Simulation summary

r2SCAN meta-GGA run on Ga2 N1 Ta4 in Pbam, orthorhombic finished: density of states within about 0.4 eV of the Fermi level = 0.358 states/eV per atom
HSE12s run on ordered Mg1.5Zn0.5ScAu in P-4m2, tetragonal, neutral Zn-on-Au antisite defect (ZnAu) (14-fold site), 32-atom simulation cell finished: density of states within about 0.4 eV of the Fermi level = 0.387 states/eV per atom
r2SCAN meta-GGA run on Ag1 Ti2 in I4/mmm, tetragonal finished: lattice constant a = 2.932 Å, lattice constant c = 11.92 Å; vs experiment: a = 2.96, c = 11.85 Å (MoSi2 type (C11b), converted to the accepted unit cell)
r2SCAN meta-GGA run on primitive tetragonal YRh4B4, S substitutional on B (SB), 1 out of 16 finished: substitution energy = 0.80 eV